| Formula | Case | Method | Remark | Result |
|---|---|---|---|---|
| a-InGaZnO4 cooled at a rate of 3 × 10¹² K/s | O atom (bonded to 1 In, 1 Ga and 1 Zn; to 2 In, 1 Ga and 1 Zn without the defect; 2.50 Å from the defect) at an O vacancy (charge +2; the missing O was bonded to 1 In, 1 Ga and 2 Zn; nearest metals Zn at 1.8 Å, Zn at 1.8 Å, Ga at 2.7 Å, In at 3.0 Å and Zn at 3.0 Å) | HSE06 on r2SCAN geometries | such values missed their lab check; a learned potential made the glass; includes a lasting rearrangement of the glass; the sign means little, as η is near 1 | quadrupole coupling C_Q of ¹⁷O 4.25 MHz |
| amorphous InGaZnO_x (In/Ga/Zn molar ratio 3/1/1) | O atom (bonded to 1 Ga and 2 Zn; to 1 In, 1 Ga and 2 Zn without the defect; 3.01 Å from the defect) at an O vacancy (charge 0; the missing O was bonded to 2 In and 1 Zn; nearest metals In at 1.7 Å, Zn at 1.8 Å, In at 1.9 Å, In at 3.3 Å and Zn at 3.3 Å) | HSE06 on r2SCAN geometries | such values missed their lab check; a learned potential made the glass; it may ionize in a larger cell; includes a lasting rearrangement of the glass | quadrupole coupling C_Q of ¹⁷O -3.99 MHz |
| amorphous InGaZnO_x (In/Ga/Zn molar ratio 1/3/2) | O atom (neighbours Ga at 1.83 Å (which has 4 O), Ga at 1.84 Å (4 O), Zn at 2.08 Å (5 O); 2.86 Å from the defect) at an O vacancy holding one H (charge -1; as H on metal; the missing O was bonded to 1 In and 2 Ga; nearest metals Ga at 1.8 Å, Ga at 2.0 Å, Ga at 2.8 Å, In at 3.0 Å and Zn at 3.3 Å) | HSE06 on r2SCAN geometries | such values missed their lab check; a learned potential made the glass; metals trap two of the electrons, and in HSE06 such forms are almost never as stable as charge +1; includes a lasting rearrangement of the glass | quadrupole coupling C_Q of ¹⁷O -5.41 MHz; field-gradient asymmetry η 0.56 |
| amorphous InGaZnO_x (In/Ga/Zn molar ratio 5/1/3) | O atom (bonded to 3 In and 1 Zn; 2.60 Å from the defect) at an O vacancy holding one H (charge +1; as H on metal; the missing O was bonded to 3 In and 1 Zn; nearest metals Zn at 1.6 Å, In at 2.1 Å, In at 2.6 Å, Zn at 3.0 Å and In at 3.0 Å) | HSE06 on r2SCAN geometries | such values missed their lab check; a learned potential made the glass | quadrupole coupling C_Q of ¹⁷O 2.35 MHz |
| amorphous InGaZnO_x (In/Ga/Zn molar ratio 10/1/1) | O atom (bonded to 3 In and 1 Zn; 3.42 Å from the defect) at an O vacancy (charge 0; the missing O was bonded to 3 In; nearest metals In at 1.5 Å, In at 1.9 Å, In at 2.6 Å, In at 3.0 Å and In at 3.5 Å) | LAK on r2SCAN geometries | such values missed their lab check; a learned potential made the glass | quadrupole coupling C_Q of ¹⁷O 2.20 MHz |
| amorphous In-Ga-Zn oxide (In:Ga:Zn = 2:1:1) | O atom (bonded to 3 In and 1 Ga; 2.92 Å from the defect) at an O vacancy holding one H (charge -1; as H on metal; the missing O was bonded to 2 In and 1 Ga; nearest metals Ga at 1.5 Å, In at 1.7 Å, In at 2.3 Å, Ga at 3.8 Å and In at 3.9 Å) | HSE06 on r2SCAN geometries | such values missed their lab check; a learned potential made the glass; metals trap two of the electrons, and in HSE06 such forms are almost never as stable as charge +1 | quadrupole coupling C_Q of ¹⁷O 1.55 MHz |
| amorphous In-Ga oxide (In:Ga = 2:1) | O atom (bonded to 1 In and 2 Ga; 2.89 Å from the defect) at interstitial H (charge -1; as H on metal; nearest metals Ga at 1.8 Å, In at 1.8 Å, In at 2.9 Å, Ga at 3.0 Å and Ga at 3.3 Å) | LAK on r2SCAN geometries | such values missed their lab check; a learned potential made the glass; usually not the lowest form at this charge | quadrupole coupling C_Q of ¹⁷O 5.71 MHz |
| amorphous InGaZnO_x (In/Ga/Zn molar ratio 3/1/2) | O atom (bonded to 2 In and 1 Ga at 1.84 to 2.15 Å), defect-free, quenched sample 7 | HSE06 on r2SCAN geometries | such values missed their lab check; a learned potential made the glass | quadrupole coupling C_Q of ¹⁷O 3.81 MHz |
| amorphous Ga-Zn oxide (Ga:Zn = 1:5) | O atom (bonded to 1 Ga and 3 Zn at 1.85 to 2.09 Å), defect-free, quenched sample 1 | r2SCAN with semicore states | such values missed their lab check; a learned potential made the glass | quadrupole coupling C_Q of ¹⁷O 1.49 MHz |
| amorphous In-Ga-Zn oxide (In:Ga:Zn = 1:3:6) | O atom (bonded to 2 In and 1 Zn at 1.96 to 2.24 Å), defect-free, quenched sample 1 | DFT-r2SCAN | such values missed their lab check; a learned potential made the glass | quadrupole coupling C_Q of ¹⁷O -4.50 MHz; field-gradient asymmetry η 0.74 |
| amorphous InGaZnO_x (In/Ga/Zn molar ratio 2/1/2) | O atom (bonded to 2 In and 2 Zn; 3.27 Å from the defect) at interstitial H (charge -1; as H on metal; nearest metals Zn at 1.6 Å, Ga at 1.8 Å, In at 3.0 Å, Zn at 3.5 Å and In at 3.5 Å) | LAK on r2SCAN geometries | such values missed their lab check; a learned potential made the glass; usually not the lowest form at this charge; includes a lasting rearrangement of the glass | quadrupole coupling C_Q of ¹⁷O -1.06 MHz |
| amorphous oxide of In and Zn in the atomic ratio 2:1 | O atom (bonded to 3 In and 1 Zn; 3.98 Å from the defect) at interstitial H (charge -1; as a hydroxyl; nearest metals Zn at 2.2 Å, In at 2.6 Å, Zn at 2.9 Å, In at 3.1 Å and In at 3.1 Å) | LAK on r2SCAN geometries | such values missed their lab check; a learned potential made the glass; the structure isn't a minimum in HSE06; it may ionize in a larger cell; metals trap two of the electrons, and in HSE06 such forms are almost never as stable as charge +1; includes a lasting rearrangement of the glass; the sign means little, as η is near 1 | quadrupole coupling C_Q of ¹⁷O 2.46 MHz |
| amorphous oxide of In and Zn in the atomic ratio 5:1 | O atom (bonded to 3 In at 2.07 to 2.16 Å), defect-free, quenched sample 2 | DFT-r2SCAN | such values missed their lab check; a learned potential made the glass | quadrupole coupling C_Q of ¹⁷O 6.07 MHz; field-gradient asymmetry η 0.32 |